First-principles data

Formula & Space group & Case & Functional & Remark & Calculated bandgap [eV] \\
\hline
Bi$_{0.2}$La$_{1.8}$Sn$_2$O$_7$ & Fd-3m, cubic & chemically disordered alloy & HSE06 & The cell didn't keep the structure that is given, since the atoms of one kind of site moved 0.08 Å together, so its values are those of a distorted form & 4.33 \\